crystal, symmetry, case, functional, remark, E_form [eV]
MgZnGa6 intermetallic, "P4/mmm, tetragonal", "neutral vacant Ga site (Va_Ga) (next to 8 Ga and 4 Mg), 32-atom host supercell, chemical potentials taken from the elemental phases", AM05, doubtful: it includes the strain energy of another functional's geometry, 0.33
AsGaInSb, "Pmn2_1, orthorhombic", "neutral vacant As site (Va_As), 32-atom host supercell, chemical potentials taken from the elemental phases", LDA, doubtful: it includes the strain energy of another functional's geometry, 2.66
Sr3ScTa2O9, P-3m1, "neutral Sc-on-Sr antisite (site 2 of 2), 30-atom cell, from the pure elements", PET-OMat-S (machine-learned potential), -, 2.30
Al3NP2, P3m1, "neutral P vacancy (site 1 of 4), 48-atom cell, from the pure elements", PET-OMat-S (machine-learned potential), -, 2.40
HgGaAlS3Se, P1, "neutral H interstitial, 35-atom cell, from the pure elements", PBEsol, -, 1.28
In4Al3P6As, R3m, "neutral P-on-In antisite (site 2 of 4), 42-atom cell, from the pure elements", r²SCAN+D3(BJ)-ATM, -, 2.65
NbRu5NiAl5 intermetallic, "I-4m2, tetragonal", "neutral interstitial N (N_i), 24-atom host supercell, chemical potentials taken from the elemental phases", HSE06, doubtful: it includes the strain energy of another functional's geometry, 1.32
Zr2Cu2Zn intermetallic, "P4/mbm, tetragonal", "neutral vacant Zr site (Va_Zr), 30-atom host supercell, chemical potentials taken from the elemental phases", LDA, doubtful: it includes the strain energy of another functional's geometry, 3.57
Zn2HfO4, Imma, "neutral Zn vacancy (4-fold site), 28-atom cell, from the pure elements", r2SCAN, -, 6.10
MgAu5Cu4 intermetallic, "P4/mmm, tetragonal", "neutral vacant Mg site (Va_Mg), 40-atom host supercell, chemical potentials taken from the elemental phases", r²SCAN+SOC, doubtful: it includes the strain energy of another functional's geometry, 2.01
PtSeTe, "C2/m, monoclinic", "neutral vacant Pt site (Va_Pt) (next to 3 Se and 3 Te), 36-atom host supercell, chemical potentials taken from the elemental phases", r²SCAN-L, doubtful: it includes the strain energy of another functional's geometry, 1.75
BrF4Li, "I-4, tetragonal", "neutral vacant F site (Va_F), 48-atom host supercell, chemical potentials taken from the elemental phases", LDA, doubtful: it includes the strain energy of another functional's geometry, 2.92
N2TeZr2, "P-3m1, trigonal", "neutral Te-on-Zr antisite (Te_Zr), 30-atom host supercell, chemical potentials taken from the elemental phases", SCAN+rVV10, doubtful: it includes the strain energy of another functional's geometry, 6.69
MgMnBi2S4Br2, C2/m, "neutral Br-on-S antisite (3-fold site), 30-atom cell, from the pure elements", MACE-MPA-0 (machine-learned potential), not the ground state, 0.04
Ge2NSc2V2, "I4/mmm, tetragonal", "neutral vacant Ge site (Va_Ge), 35-atom host supercell, chemical potentials taken from the elemental phases", HSE06, doubtful: it includes the strain energy of another functional's geometry, 1.60
cesium platinum nickel selenide (Cs2Pt2NiSe4), "Fmmm, orthorhombic", "neutral vacant Ni site (Va_Ni), 36-atom host supercell, chemical potentials taken from the elemental phases", PET-OMat-S (machine-learned potential), -, 1.07
zirconium indium nitride (Zr3InN), "Cmcm, orthorhombic", "neutral vacant In site (Va_In), 30-atom host supercell, chemical potentials taken from the elemental phases", optB88-vdW, doubtful: it includes the strain energy of another functional's geometry, 2.52
AsLa6Sb2Te3, "P-1, triclinic", "neutral Te-on-Sb antisite (Te_Sb), 36-atom host supercell, chemical potentials taken from the elemental phases", r2SCAN, -, -0.53
CN4NbTi4, "R3m, rhombohedral", "neutral vacant N site (Va_N) (site 2 of 4), 40-atom host supercell, chemical potentials taken from the elemental phases", r2SCAN, -, 2.89
silver tin indium telluride (AgSn2InTe4), "P2/m, monoclinic", "neutral Sn-on-Te antisite (Sn_Te) (next to 1 Ag, 2 In and 3 Sn), 32-atom host supercell, chemical potentials taken from the elemental phases", r²SCAN+SOC, doubtful: it includes the strain energy of another functional's geometry, 0.97
CoPd2Ni2 intermetallic, "I4/mmm, tetragonal", "neutral Ni-on-Co antisite (Ni_Co), 25-atom host supercell, chemical potentials taken from the elemental phases", PBEsol, -, -0.06
CGe5Si5Sn, "Pmm2, orthorhombic", "neutral vacant Sn site (Va_Sn), 48-atom host supercell, chemical potentials taken from the elemental phases", r2SCAN, -, 0.13
zirconium titanium niobium nitride (Zr2Ti2NbN5), "R3m, rhombohedral", "neutral Nb-on-Zr antisite (Nb_Zr) (site 2 of 2), 40-atom host supercell, chemical potentials taken from the elemental phases", PET-OMAD-S (machine-learned potential), -, 1.31
La3Ga3Al intermetallic, "P-1, triclinic", "neutral Al-on-La antisite (Al_La) (next to 2 Al, 6 Ga and 4 La), 28-atom host supercell, chemical potentials taken from the elemental phases", HSE06, doubtful: it includes the strain energy of another functional's geometry, 1.31